DFT results

We ran r²SCAN on NiAg (P-6m2) (remark: doubtful) and found that its density of states within about 0.2 eV of the Fermi level is 0.910 states/eV per atom and its spin polarisation near the Fermi level is -64.09 %.

When AuNiO2 (P6_3/mmc) (+3% strain applied along the [1-100] axis) is calculated with GGA-PBEsol, the density of states within about 0.2 eV of the Fermi level is 0.511 states/eV per atom, the spin polarisation near the Fermi level is 56.67 %, the largest spin moment on one atom is 0.651 μB, the energy relative to the unstrained cell is 3.443 meV/atom and the uniaxial stress, positive in tension is 3.573 GPa.

We ran GGA-PBEsol on SrBaPb2S6 (I-42m) (remark: doubtful) and found that its density of states within about 0.2 eV of the Fermi level is 0.060 states/eV per atom.

When MoRu2Al (Fm-3m) is calculated with PW91, the density of states within about 0.2 eV of the Fermi level is 0.964 states/eV per atom and the mean Fermi velocity is 2.401 10⁵ m/s.

We ran GGA-PBE on MoP (P-6m2) (at 10 GPa) and found that its density of states within about 0.2 eV of the Fermi level is 0.371 states/eV per atom and its mean Fermi velocity is 6.445 10⁵ m/s.

We ran SCAN on β-MgPd3 (Pm-3m) and found that its density of states within about 0.2 eV of the Fermi level is 0.887 states/eV per atom.

When VIrSi2 (Pmc2_1) (under biaxial strain of -1% in the (001) plane) is calculated with r²SCAN, the density of states within about 0.2 eV of the Fermi level is 0.420 states/eV per atom, the energy relative to the unstrained cell is 2.749 meV/atom and the mean in-plane stress, positive in tension is -3.106 GPa.

We ran SCAN on Ti2Co2NiSi4 (P3m1) (+1.5% biaxial strain in the (11-20) plane) and found that its density of states within about 0.2 eV of the Fermi level is 0.471 states/eV per atom.

When rock salt InN (Fm-3m) (under biaxial strain of +0.75% in the (001) plane) is calculated with GGA-PBEsol (remark: doubtful), the density of states within about 0.2 eV of the Fermi level is 0.025 states/eV per atom.

When Na2InSn (F-43m) is calculated with GGA-PBEsol, the density of states within about 0.2 eV of the Fermi level is 0.592 states/eV per atom, the mean Fermi velocity is 6.736 10⁵ m/s, the elastic constant C11 is 25.61 GPa, the elastic constant C12 is 30.05 GPa and the elastic constant C44 is 8.39 GPa.

We ran DFT-LDA on L12 Fe3Ni and found that its density of states within about 0.2 eV of the Fermi level is 1.615 states/eV per atom, its mean Fermi velocity is 2.380 10⁵ m/s, its spin polarisation near the Fermi level is 31.33 % and its largest spin moment on one atom is 1.614 μB.

When Co2Pd2SiGe (P-6m2) (under 4 GPa) is calculated with GGA-PBE, the density of states within about 0.2 eV of the Fermi level is 0.599 states/eV per atom.